Computed values

r2SCAN on r2SCAN+rVV10 geometries predicts that a surface Mo atom (bonded to 10 Mo, and to O of the adsorbate; 0.2 Å above the adsorbate-free surface's top heavy atom) beside intact adsorbed benzaldehyde on adsorbate-free Mo(110) (adsorbate coverage of 0.89 per nm²) has a Mo Bader charge (ground state) of 0.41 e and a Mo Bader charge (core-hole state, incl. hole charge) of -0.03 e.